PET-OMat-S (machine-learned potential) gives MgHfPtZn (P$\bar{4}$2m, tetragonal) a Voigt–Reuss–Hill shear modulus of 42.83 GPa, a VRH Young's modulus of 114.7 GPa, a highest phonon frequency at q = 0 for the cell used in the calculation of 278.9 cm^-1, an energy relative to the ordered F$\bar{4}$3m structure of 26.50 meV/atom, a ν (Hill average) of 0.339 and a speed of sound (longitudinal, polycrystalline) of 3.978 km/s.

MACE-MPA-0 (machine-learned potential) gives Ca$_2$Ni$_3$CuSiGe (P3m1, trigonal) a Voigt–Reuss–Hill shear modulus of 38.97 GPa, a VRH Young's modulus of 99.53 GPa, an elastic stiffness constant C$_{11}$ of 186.8 GPa, an elastic stiffness constant C$_{12}$ of 71.73 GPa, an elastic stiffness constant C$_{13}$ of 26.77 GPa and an elastic stiffness constant C$_{33}$ of 97.54 GPa.

DFT-PBEsol predicts that V$_{11}$Ni (Immm, orthorhombic) has a Voigt–Reuss–Hill shear modulus of 47.56 GPa, a VRH Young's modulus of 132.3 GPa, a ν (Hill average) of 0.391, a speed of sound (longitudinal, polycrystalline) of 6.258 km/s, a transverse sound velocity v$_t$ of the polycrystalline aggregate of 2.652 km/s and a Θ$_D$ (elastic) of 382.9 K.

PET-OMat-S (machine-learned potential) predicts that Fe$_3$AlSiGe (P4/nmm, tetragonal) has a Voigt–Reuss–Hill shear modulus of 99.04 GPa, a VRH Young's modulus of 254.3 GPa, a highest phonon frequency at q = 0 for the cell used in the calculation of 373.4 cm^-1, an energy relative to the ordered P4/mmm structure of -1.618 meV/atom, a ν (Hill average) of 0.284 and a speed of sound (longitudinal, polycrystalline) of 6.751 km/s.

PET-MAD-S 1.6 (machine-learned potential) predicts that SrTiH4 (R-3m) has a Voigt–Reuss–Hill shear modulus of 44.62 GPa, a VRH Young's modulus of 109.2 GPa, an elastic stiffness constant C$_{11}$ of 110.3 GPa, an elastic stiffness constant C$_{12}$ of 35.00 GPa, an elastic stiffness constant C$_{13}$ of 39.01 GPa and an elastic stiffness constant C$_{33}$ of 152.0 GPa.

DFT-PBEsol predicts that Na$_2$MgH$_4$ (I4/mmm, tetragonal) has a Voigt–Reuss–Hill shear modulus of 23.50 GPa, a VRH Young's modulus of 56.44 GPa, an elastic stiffness constant C$_{11}$ of 61.77 GPa, an elastic stiffness constant C$_{12}$ of 13.02 GPa and an elastic stiffness constant C$_{13}$ of 18.53 GPa.

PET-MAD-S 1.6 (machine-learned potential) predicts that Cs3RbK2Sb2 (P3m1) has a Voigt–Reuss–Hill shear modulus of 6.66 GPa, a VRH Young's modulus of 16.28 GPa, an elastic stiffness constant C$_{11}$ of 19.59 GPa, an elastic stiffness constant C$_{12}$ of 6.62 GPa, an elastic stiffness constant C$_{13}$ of 3.91 GPa and an elastic stiffness constant C$_{33}$ of 19.78 GPa.

PET-OMat-S (machine-learned potential) gives FeRhIr$_4$ (Amm2, orthorhombic) a Voigt–Reuss–Hill shear modulus of 108.2 GPa, a VRH Young's modulus of 277.0 GPa, a ν (Hill average) of 0.281, a speed of sound (longitudinal, polycrystalline) of 4.409 km/s, a transverse sound velocity v$_t$ of the polycrystalline aggregate of 2.435 km/s and a Θ$_D$ (elastic) of 334.6 K.

SG4 gives Hg$_2$Tl$_4$SeO (P2/m, monoclinic) a Voigt–Reuss–Hill shear modulus of 6.37 GPa, a VRH Young's modulus of 17.14 GPa, a ν (Hill average) of 0.346, a speed of sound (longitudinal, polycrystalline) of 1.641 km/s, a transverse sound velocity v$_t$ of the polycrystalline aggregate of 0.796 km/s and a Θ$_D$ (elastic) of 88.64 K.

PET-OMAD-S (machine-learned potential) predicts that Zr3GaN (Cmcm) has a Voigt–Reuss–Hill shear modulus of 78.59 GPa, a VRH Young's modulus of 196.6 GPa, a ν (Hill average) of 0.251, a speed of sound (longitudinal, polycrystalline) of 5.772 km/s, a transverse sound velocity v$_t$ of the polycrystalline aggregate of 3.328 km/s and a Θ$_D$ (elastic) of 430.1 K.

PET-OMat-S (machine-learned potential) gives Pt$_5$Ni$_4$ (C2/m, monoclinic) a Voigt–Reuss–Hill shear modulus of 75.37 GPa, a VRH Young's modulus of 202.5 GPa, a ν (Hill average) of 0.343, a speed of sound (longitudinal, polycrystalline) of 4.393 km/s, a transverse sound velocity v$_t$ of the polycrystalline aggregate of 2.146 km/s and a Θ$_D$ (elastic) of 300.4 K.

EAM (force field) gives Fe$_5$Pt$_6$Ni (Cmmm, orthorhombic) a Voigt–Reuss–Hill shear modulus of 56.03 GPa, a VRH Young's modulus of 154.5 GPa, a ν (Hill average) of 0.379, a speed of sound (longitudinal, polycrystalline) of 4.195 km/s, a transverse sound velocity v$_t$ of the polycrystalline aggregate of 1.854 km/s and a Θ$_D$ (elastic) of 266.3 K.